Simulation summary

formula  space group  method  remark  result
P6₃/mmc Zr(0001)/I-4 Cu₂ZnSnSe₄(100) stack  -  r2SCAN+rVV10  this method failed a lab check: work of separation  work of separation 2.95 J/m²
In2Se3-up/MgPSe₃ vdW heterojunction  -  HSE06 with r2SCAN's spin-orbit shift  -  calculated lower sheet's gap 3.04 eV; calculated upper sheet's gap 1.50 eV
LaMg6Ga2  P4/mmm  r2SCAN meta-GGA  -  bulk modulus 49 GPa
Pnma GaO2H(100) on I4/mmm K2HgO2(001), fit 2  -  r2SCAN+rVV10  -  work of separation 0.506 J/m²; shortest distance across 0.979 Å; interface dipole 2.44 eV
P6₃/mmc TlInS₂(10-12)/Fd-3m Si(110) stack  -  r2SCAN+rVV10  -  work of separation 1.33 J/m²; shortest distance across 2.11 Å; interface dipole 0.0948 eV
R3c LiNbO₃(11-20) contacted by P-6m2 NbN(10-10)  -  r2SCAN+rVV10 with HSE06 band edges  this method failed a lab check: a barrier's change between two metals on one substrate  electron barrier 1.71 eV; hole barrier 3.33 eV
AlSb₀.₈₁₂₅As₀.₁₈₇₅/InAs heterojunction, coherently strained to (001)-oriented GaSb  -  HSE06 + spin-orbit coupling  -  electron barrier from the first layer into the second -1.29 eV; hole barrier from the first layer into the second 0.110 eV; calculated first layer's gap 1.44 eV; calculated second layer's gap 0.263 eV
Ga₂Pt₄Ca  P4₂/mnm  r2SCAN meta-GGA  -  bulk modulus 163 GPa
Tl(0001) on top of Sb₂O₃(100)  -  r2SCAN+rVV10 with HSE06 band edges  -  electron barrier 0.912 eV
F-43m GaN(110) on Fdd2 Ba3P4(100)  -  r2SCAN+rVV10 with HSE06 band edges  -  valence offset (film less substrate) -1.62 eV; conduction offset (film less substrate) 0.318 eV
Ge₀.₇₁₈₇₅Si₀.₂₈₁₂₅/Ge heterojunction, coherently strained to (110)-oriented Ge  -  HSE06 + spin-orbit coupling  -  electron barrier from the first layer into the second 0.0273 eV; hole barrier from the first layer into the second -0.189 eV; calculated first layer's gap 0.878 eV; calculated second layer's gap 0.716 eV
Imma SiB₃(100)/Pn-3m Cu₂O(110) stack, fit 2  -  r2SCAN+rVV10 with HSE06 band edges  -  valence offset (film less substrate) -0.114 eV; conduction offset (film less substrate) 0.123 eV